Computed values

| compound | system | method | remark | result |
|---|---|---|---|---|
| *HCOOH + *I → *HCOO + *HI on Mo(321) | - | r2SCAN+rVV10//rev-vdW-DF2 | not checked against measurements | reaction energy (each species adsorbed separately) 1.26 eV |
| non-crystalline InGaZnO₄ | O atom (bonded to 1 In, 1 Ga and 1 Zn; 3.68 Å from the defect) at an O vacancy (charge 0; the missing O was bonded to 1 Ga and 3 Zn; nearest metals Ga at 1.5 Å, Zn at 1.5 Å, Zn at 2.6 Å, Zn at 2.7 Å and Ga at 3.6 Å) | r²SCAN | such values missed their lab check; a learned potential made the glass | quadrupole coupling C_Q of ¹⁷O 4.90 MHz; field-gradient asymmetry η 0.26 |
| Si(100)-(2×1), with one H on each dimer atom | surface Si atom (bonded to 3 Si, and to Si of the adsorbate; 0.1 Å above the adsorbate-free surface's top heavy atom) beside the adsorbed product of the step Si-H* + SiH(NMe2)3 → Si-SiH(NMe2)2* + HNMe2, coverage 0.85 per nm² | r2SCAN on r2SCAN+rVV10 geometries | the product may have lower forms | Bader charge of Si (ground state) 0.02 e; Bader charge of Si (with the core hole, counting its charge) -1.48 e |
| monoclinic HfO₂ | substitutional S impurity at the O site, charge +3, spin 1/2, on the O site with 3 Hf at a mean 2.08 Å, about C1 symmetry, nucleus: O with 3 Hf at 2.06 to 2.15 Å, 2.53 Å from the atom with the most spin | HSE06 | this charge is never the stable one | principal ¹⁷O hyperfine value (smallest in size) -12.6 MHz; principal ¹⁷O hyperfine value (middle in size) -12.6 MHz; principal ¹⁷O hyperfine value (largest in size) -55.6 MHz; core-polarization part of the isotropic ¹⁷O hyperfine coupling 11.8 MHz |